Computed values

[MACE-MPA-0 (machine-learned potential)] MgLaPt2Al2 (P-3m1): VRH shear modulus G = 34.70 GPa, polycrystalline Young's modulus (Hill) = 91.65 GPa, elastic stiffness c11 = 162.6 GPa, elastic stiffness c12 = 84.46 GPa, elastic stiffness c13 = 47.15 GPa, elastic stiffness c33 = 111.7 GPa
[r2SCAN-L] ordered ReO3-type FeZrF6, Vac_Fe× defect, 32-atom host supercell, chemical potentials taken from the elemental phases (remark: doubtful: it includes the strain energy of another functional's geometry): formation enthalpy = 2.44 eV
[SevenNet-0 (machine-learned potential)] Hf2VC3 (I4/mmm): bulk modulus B0 = 266 GPa
[optB88-vdW] La2Ir2Ga3 (C2/m): density of electronic states g(E) within roughly 0.4 eV on either side of the Fermi level = 0.592 states/eV per atom
[PBEsol] NaAgZnSnS4 (I-4): VRH shear modulus G = 14.81 GPa, polycrystalline Young's modulus (Hill) = 40.55 GPa, Γ-point frequency of the computational cell's topmost phonon branch = 336.0 cm^-1, mixing energy relative to Ag2ZnSnS4 and Na2ZnSnS4 in the I-42m structure = 1.206 meV atom⁻¹, Poisson's ratio from the Hill-averaged bulk and shear moduli = 0.369, longitudinal wave velocity of the polycrystalline aggregate = 4.238 km s⁻¹
[r2SCAN+rVV10] YZnRhGe2 (100) surface (I-4m2), 6.0 Å slab: work function = 4.32 eV
[PBEsol] Ni3AgSn3 (010) surface (Cm), 8.2 Å slab: density of electronic states g(E) within roughly 0.2 eV on either side of the Fermi level = 0.635 states/eV per atom
[r2SCAN] MoW2Ni3P3 (Amm2): formation energy from the elements = -0.43 eV per atom